Computed values

RbKNaP (P6₃mc) was studied in GGA-PBEsol, where its minimum optical phonon frequency ω_min at the Γ point (imaginary modes negative) equals 52.81 cm-1, its strong-absorption onset (α = 10 μm⁻¹) equals 1.684 eV, its reflectivity at 589 nm equals 38.39 %, its n at 589 nm equals 2.822, its imaginary refractive index (589 nm) equals 1.927 and its n at 193 nm equals 0.830.